{"formula": "CoMoSeO6", "sg": "P21", "xc": "r²SCAN+U+rVV10", "largest atomic moment [μB]": 2.61, "magnetisation [T]": 0.00, "lead of parallel spins over the best other order [meV per magnetic atom]": -10}